| crystal | symmetry | method | c33 [GPa] | c44 [GPa] | ν_VRH | Vickers hardness (empirical model) [GPa] | isotropic aggregate VP [km/s] | polycrystalline shear wave velocity [km/s] |
|---|---|---|---|---|---|---|---|---|
| InGaN2 | P3m1 | PBE+D4 | 293.8 | 58.03 | 0.297 | 10.43 | 6.094 | 3.274 |